DFT results

1. (110)-oriented Heusler AlFe<sub>2</sub>Mn surface [No. 225], 6.0 Å film: vdW-DF-cx (remark: not the ground state) work function φ 4.69 eV